ZrHf3O8 (Amm2), -1% strain applied along the [001] axis / DFT-PBEsol / atomic volume: 10.9 Å^3/atom
La2CoTiS6 (P4/mmm) / WC (remark: doubtful) / density of states N(E) averaged over approximately EF ± 0.2 eV: 0.240 states/eV per atom
Co3NiSi8 (R-3m), +3% biaxial strain in the (0001) plane / MACE-MPA-0 (machine-learned potential) / atomic volume: 13.6 Å^3/atom
Li2VTe2 (P-4m2) / PET-OMat-S (machine-learned potential) / atomic volume: 26.7 Å^3/atom